DFT results

## Ti2InN in R3m, rhombohedral, B(i)^0 defect, periodic cell with 28 atoms
r²SCAN results
greatest distance moved by any host atom: 0.173 Å